Simulation summary

Formula & Case & Method & Length of the new Ga-F bond in the product [Å] \\
\hline
(NH$_2$ + H)/GaN(10$\bar{1}$0) (1 NH$_2$ per top Ga site, 1 H per top N site) & etch step *Ga + *NH2 + HF(g) + HF(g) → *Ga-F + HF(g) + NH3(g) (HF turning NH2 into NH3, with a second HF as the proton's relay), simulation cell of 0.99 nm² & r2SCAN+rVV10 & 1.82 \\